Computed values

## intermetallic SrNi3Au2 (space group P6/mmm)
r2SCAN meta-GGA results
hyperbolic window width: 0.00 eV
average imaginary part of the interband relative permittivity (800–2500 nm): 31

## silver zirconium sulfide (AgZr3S6) (space group R-3)
r2SCAN meta-GGA results
hyperbolic window width: 0.34 eV
average imaginary part of the interband relative permittivity (800–2500 nm): 0.81

## LaCrMnC2 (space group I-4m2)
r2SCAN meta-GGA results
hyperbolic window width: 0.00 eV
average imaginary part of the interband relative permittivity (800–2500 nm): 33

## Sr2AlSi (space group Amm2)
r2SCAN meta-GGA results
hyperbolic window width: 0.31 eV
average imaginary part of the interband relative permittivity (800–2500 nm): 8.6

## intermetallic Sc2MgIn9 (space group P4/mmm)
r2SCAN meta-GGA results
hyperbolic window width: 0.00 eV
average imaginary part of the interband relative permittivity (800–2500 nm): 63

## intermetallic Ta3Nb2Ru (space group Imma)
r2SCAN meta-GGA results
hyperbolic window width: 0.00 eV
average imaginary part of the interband relative permittivity (800–2500 nm): 41

## intermetallic Ca4MgIn (space group C2/m)
r2SCAN meta-GGA results
hyperbolic window width: 0.00 eV
average imaginary part of the interband relative permittivity (800–2500 nm): 34

## intermetallic Mg3Ir4Al (space group P4/mmm)
r2SCAN meta-GGA results
hyperbolic window width: 0.00 eV
average imaginary part of the interband relative permittivity (800–2500 nm): 14

## MgAg8Ga4 (space group C2/m)
r2SCAN meta-GGA results
hyperbolic window width: 0.00 eV
average imaginary part of the interband relative permittivity (800–2500 nm): 52

## palladium bismuth antimonide (Pd5Bi2Sb2) (space group C2/m)
r2SCAN meta-GGA results
hyperbolic window width: 0.00 eV
average imaginary part of the interband relative permittivity (800–2500 nm): 47

## intermetallic In8Ga2Sn (space group C2/m)
r2SCAN meta-GGA results
hyperbolic window width: 0.00 eV
average imaginary part of the interband relative permittivity (800–2500 nm): 93

## Mg5In3 (space group Cmmm)
r2SCAN meta-GGA results
hyperbolic window width: 0.00 eV
average imaginary part of the interband relative permittivity (800–2500 nm): 52